Calculated properties

Within hybrid DFT (HSE06), PbSnMo2S6 (P2) is found to have a theoretical E_g (direct) of 0.89 eV.

Sr2NiTeO6 (P21/c) was studied in DFT (r2SCAN), where its total magnetic moment per atom equals 0.00 μB per atom.

Within r²SCAN+D4, AgCd2Xe2I5 (Cm) is found to have a total magnetic moment per atom of 0.00 μB per atom.

Within DFT (r2SCAN), RbCrS2 (R-3m) is found to have an E_form of -1.22 eV atom⁻¹.